Calculations on monoclinic Fe4Ir3Ni (C2/m, no. 12) with optPBE-vdW (remark: not the ground state) yield a density of states N(E) averaged over approximately EF ± 0.4 eV of 1.265 states/eV per atom, a DOS spin polarization near EF of 9.99 % and a largest on-site spin moment of 2.092 Bohr magnetons.

With r²SCAN+SOC, we obtain for a neutral Bi-on-Sn antisite in Sc4SnBiN2 (P-6m2) (32-atom cell) a density of states N(E) averaged over approximately EF ± 0.4 eV of 0.454 states/eV per atom.

Calculations on a (10-10) film of Cs2CaCdI6 (about 7 Å thick) with PBEsol yield a unit-cell edge length a of 7.190 angstrom, a lattice constant b of 8.256 angstrom, an average nearest-neighbor distance ⟨dNN⟩ of 3.148 angstrom and an out-of-plane distance between the outermost atoms of 4.781 angstrom.

Calculations on a Pb substitutional on Ta (13-fold site) in tetragonal Ta2Se (P4/nmm, no. 129) (1 in 16) with HSE06 yield a density of states N(E) averaged over approximately EF ± 0.4 eV of 0.365 states/eV per atom.

With r²SCAN, we obtain for orthorhombic TaNb3Au8 (Immm, no. 71) a formation energy from the elements of -0.14 eV atom⁻¹.

Calculations on a sheet of SbP (R3m) (3 layers) with PET-OMat-S+D3(BJ) (machine-learned potential) yield a cleavage energy of 1.01 J/m^2.

With PBEsol, we obtain for an Ag substitutional on Pd (5-fold site) in orthorhombic La2Pd3ZnSn4 (C222, no. 21) (1 in 9) a density of states N(E) averaged over approximately EF ± 0.4 eV of 0.439 states/eV per atom.

With PBEsol, we obtain for a Hf substitutional on Nb in tetragonal Sc2NbSi2 (P4/mbm, no. 127) (1 in 6) a substitutional energy of -0.13 eV.

Calculations on orthorhombic Sc2SiSe (Cmcm, no. 63) with r²SCAN+SOC (remark: doubtful: it includes the strain energy of another functional's geometry) yield a formation energy from the elements of -1.39 eV atom⁻¹.

Calculations on a neutral Ge-on-Ni antisite in Hf2TiNi4Ge4 (Immm) (33-atom cell) with r²SCAN+rVV10 yield a density of states N(E) averaged over approximately EF ± 0.4 eV of 0.462 states/eV per atom.

With LDA, we obtain for a neutral vacant Nb site in tetragonal Nb4AlB (P4/mcc, no. 124) (24-atom cell) a density of states N(E) averaged over approximately EF ± 0.4 eV of 0.687 states/eV per atom.

With LDA, we obtain for InAl4P2As3 (Cm) a directional harmonic mean hole mass ⟨1/mh*⟩⁻¹ of 0.248 m_e.

With HSE06, we obtain for the (10-10) surface of TiNiSi (P-62m) (15.7 Å film) a density of states N(E) averaged over approximately EF ± 0.2 eV of 0.358 states/eV per atom.

Calculations on a 2D slab of monoclinic W4SnS10 (Cm, no. 8) (1 layer) with PET-OMat-S+D3(BJ) (machine-learned potential) yield a cleavage energy of 0.47 J/m^2.

With PBEsol, we obtain for a Fe substitutional on Ga (site 3 of 8) in monoclinic Ga8As7Sb (Pm, no. 6) (1 in 16) (remark: doubtful: the moment doesn't fit the electron count, so bands are partly filled on this k-mesh) a computed E_LUMO − E_HOMO of 0.000 eV.

Calculations on orthorhombic Cs2PtSSe (Imm2, no. 44) with HSE06 yield a unit-cell edge length a of 3.762 angstrom, a lattice constant b of 10.63 angstrom and a c lattice constant of 7.742 angstrom.

Calculations on monoclinic MgPb6S7 (C2/m, no. 12) with optB86b-vdW yield a directional harmonic mean hole mass ⟨1/mh*⟩⁻¹ of 0.287 m_e.

Calculations on monoclinic indium orthotantalate (C2/m, no. 12) with HSE06 yield a unit-cell edge length a of 13.25 angstrom, a lattice constant b of 3.880 angstrom and a c lattice constant of 6.940 angstrom.

With WC, we obtain for the tetragonal Al2CS(110) surface (I-42d, no. 122) (7.1 Å film) an ionization potential of 5.22 eV.

With PBEsol, we obtain for Bi substituting for Ta in Ta2Co (I4/mcm) (1 in 16) a density of states N(E) averaged over approximately EF ± 0.4 eV of 0.939 states/eV per atom.

With HSE06, we obtain for the rhombohedral Ag2PbMnCl6(10-10) surface (R-3, no. 148) (7.7 Å film) (remark: doubtful: the result may have an error that comes from the set-up or the analysis) a largest on-site spin moment of 4.556 Bohr magnetons.

With HSE06, we obtain for monoclinic Hf2Ti2N3 (C2/m, no. 12) a density of states N(E) averaged over approximately EF ± 0.2 eV of 0.336 states/eV per atom.

Calculations on orthorhombic PdAl2 (Pnma, no. 62) with TM yield a density of states N(E) averaged over approximately EF ± 0.4 eV of 0.243 states/eV per atom.

Calculations on Ba2SnO4 (Ama2) with SevenNet-0 (machine-learned potential) yield a bulk elastic modulus of 51 GPa.